| Formula | System | Functional | Remark | Result |
|---|---|---|---|---|
| Ca at the bcc Mo Σ5 (310)[001] symmetric tilt GB | substitutional at the most compressed Mo site, one solute per 0.78 nm² | r²SCAN | this method missed its lab check | E_seg vs. substitutional solute in bulk Mo (E_seg < 0: segregation favored) 0.04 eV |
| Al at the coincidence interface of Mo(110) with N-terminated WC-type TaN(0001) | one solute atom per 1.05 nm², matched at 15:14 surface cells, rotated by 0.4°, TaN strained by 1.4% and -0.7% | RPBE | not checked against measurements; an idealized interface, with no sites tried inside the TaN | solute binding energy at the most stable site relative to a substitutional site in bulk Mo, negative if bound -0.10 eV |